RPBE//rev-vdW-DF2 predicts that the reaction Mo((CH3)3CN)2Cl2* → Mo(CH3C(CH2)(CH3)N)((CH3)3CN)Cl2* + H* on Mo(110) (remark: this method puts whole depositions too far uphill) has a reaction energy (each species adsorbed separately) of -0.08 eV.

a collision-limit estimate on ωB97M-V//PBE0-D3(BJ) gives the gas-phase reaction [AlCl2(NMe2)]2 → 2 AlCl2(NMe2) (remark: not checked against measurements) a log10 of an upper bound on the high-pressure rate constant in s⁻¹ (200 °C) of -10.0, a log10 of an upper bound on the high-pressure rate constant in s⁻¹ (300 °C) of -4.7 and a log10 of an upper bound on the high-pressure rate constant in s⁻¹ (400 °C) of -1.0.

HSE06 ΔSCF on r2SCAN geometries gives an O atom (of a hydroxyl; neighbours Zn at 2.00 Å (which has 4 O), Zn at 2.15 Å (4 O), In at 2.18 Å (6 O); H at 0.979 Å; 0.98 Å from the defect) at interstitial H (charge +1; as a hydroxyl; nearest metals Zn at 2.5 Å, Zn at 2.5 Å, In at 2.6 Å, Zn at 2.7 Å and Ga at 3.1 Å) in amorphous InGaZnO4 (remark: a learned potential made the glass; includes a lasting rearrangement of the glass; without the cell's charged background, about 0.2 eV higher per unit of positive charge) a core-level O 1s binding-energy shift (relative to its element's mean in the defect-free film) of 1.69 eV.

r2SCAN+rVV10 gives the reaction Si-CH3 + H2 → Si-H + CH4 of one molecule with one Si-CH3 bond in Si36N22C28H54 model of a-SiCN:H at 39 at% H (final state, single site selected for low ETS, initially d(Si–C) = 1.87 Å, attacked Si bonded to 2 N + 2 C, leaving C to 3 H + 1 Si at θ = 109°, 110°, 114° from this bond) (remark: the glass is a bond-switching model) a distance from the attacked Si to the molecule's attacking H of 1.50 Å.